We ran r²SCAN on KAcPtO3 in C2/m and found that its shortest Pt–O bond length is 2.03 angstrom, its shortest Ac–O bond length is 2.48 angstrom and its shortest K–O bond length is 2.81 angstrom.

We ran r²SCAN on PaPtBe in P63/mmc and found that its shortest Pt–Be bond length is 2.45 angstrom and its shortest Pa–Pt bond length is 2.98 angstrom.

When triclinic MnLiHP2O7 in No. 2 is calculated with r2SCAN+U, the shortest H–O bond length is 1.03 angstrom, the shortest P–O bond length is 1.50 angstrom, the shortest Li–O bond length is 1.98 angstrom and the shortest Mn–O bond length is 2.09 angstrom.

We ran r²SCAN on Li3TlPa4S12 in Im-3 and found that its shortest Li–S bond length is 2.61 angstrom, its shortest Pa–S bond length is 2.64 angstrom and its shortest Tl–S bond length is 3.53 angstrom.

We ran r²SCAN on tetragonal In7Pd2Y in No. 139 and found that its shortest Pd–In bond length is 2.72 angstrom, its shortest In–In distance is 3.11 angstrom and its shortest Y–In bond length is 3.24 angstrom.

When Sr2ScSnO6 in Fm-3m is calculated with r²SCAN, the shortest Sn–O bond length is 2.03 angstrom, the shortest Sc–O bond length is 2.06 angstrom and the shortest Sr–O bond length is 2.89 angstrom.

When tetragonal In3RhY4 in No. 123 is calculated with r²SCAN, the shortest Y–Rh bond length is 2.97 angstrom and the shortest Y–In bond length is 3.27 angstrom.

We ran r²SCAN on Ca2LaAu in Cmcm and found that its shortest La–Au bond length is 3.03 angstrom and its shortest Ca–Au bond length is 3.09 angstrom.

We ran r2SCAN+rVV10 on triclinic C4H12O14P2Zn in No. 2 and found that its shortest H–O bond length is 0.98 angstrom, its shortest H–C bond length is 1.09 angstrom, its shortest C–O bond length is 1.23 angstrom, its shortest P–O bond length is 1.49 angstrom and its shortest Zn–O bond length is 2.01 angstrom.

When monoclinic NbYbCa2O6 in No. 7 is calculated with r²SCAN, the shortest Nb–O bond length is 1.96 angstrom, the shortest Yb–O bond length is 2.17 angstrom and the shortest Ca–O bond length is 2.24 angstrom.

We ran r²SCAN on orthorhombic Hg2Ni2Gd3 in No. 65 and found that its shortest Ni–Ni distance is 2.35 angstrom, its shortest Gd–Ni bond length is 2.83 angstrom, its shortest Ni–Hg bond length is 2.86 angstrom and its shortest Gd–Hg bond length is 3.26 angstrom.

When triclinic MgCo5P8O28 in No. 2 is calculated with r2SCAN+U, the shortest P–O bond length is 1.48 angstrom, the shortest Co–O bond length is 1.82 angstrom and the shortest Mg–O bond length is 1.98 angstrom.